Calculated properties

## Ta2SnSe4 (Imm2)
PBEsol results
remark: without LO-TO splitting
highest phonon wavenumber at q = 0 (without LO–TO splitting): 265 1/cm

## corundum-type V2O3(10-11), 4.0 Å film
PBEsol+DMFT results
largest local d moment surviving at long times in the paramagnet: 1.472 μ_B
largest instantaneous d-shell moment m_inst: 1.980 μ_B

## Zr8N3O2(100) (C2/m), 15.6 Å film
r2SCAN results
N(E) within ~0.2 eV of EF: 0.660 states/eV per atom

## rock-salt NbC, Cl replacing C (Cl_{C}), 1 in 16
r2SCAN results
unit-cell parameter a: 4.533 Å
average bond length at the dopant site (6 nearest neighbors): 2.537 Å
relative change in volume per atom: 3.538 %

## BaAuNiSn2, film, in (100) orientation,, about 9 Å thick (on the ordered crystal's own axes), with In for the outermost Sn
optB86b-vdW results
WF: 3.65 eV

## Mg3Si2 (P4/mbm), Al substituting for Si, 1 in 16
PET-MAD-S 1.6 (machine-learned potential) results
ΔE_sub: 0.61 eV

## Ag2CrGaF8 (Cmmm)
HSE06 results
formation energy from the elements: -2.29 eV atom⁻¹

## Sc3HfAl8 (Cm), neutral antisite Hf on the Sc sublattice (Hf_{Sc}) (next to 12 Al and 4 Sc), 36-atom cell
HSE06 results
N(E) within ~0.4 eV of EF: 0.332 states/eV per atom